DFT results

| Formula | Symmetry | Method | Calculated density [g/cm3] | Decomposition energy (negative if stable) [meV/atom] | expt. |
|---|---|---|---|---|---|
| inverse trirutile Cr2WO6 | P4_2/mnm, #136 | r²SCAN+U | 6.81 | -19 | density = 6680 kg/m³ |